Computed values

## AgAlP$_{2}$S$_{6}$ monolayer with the CuInP$_{2}$S$_{6}$ prototype structure, P↑, relaxed from a polar initial configuration
r2SCAN+rVV10 results
remark: this method missed its lab check; it has no polar well
Δz of the mobile cation above the central plane: 0.004 Å

## AgSbP$_{2}$Se$_{6}$ monolayer with the CuInP$_{2}$S$_{6}$ prototype structure, P down, relaxed from a polar starting geometry
DFT (LDA) results
remark: the same calculation in r2SCAN+rVV10 missed its lab check
Δz of the mobile cation above the central plane: 0.561 Å

## AgInP$_{2}$Se$_{6}$ monolayer with the CuInP$_{2}$S$_{6}$ prototype structure, P down, relaxed from a polar starting geometry
DFT (LDA) results
remark: the same calculation in r2SCAN+rVV10 missed its lab check
Δz of the mobile cation above the central plane: 0.235 Å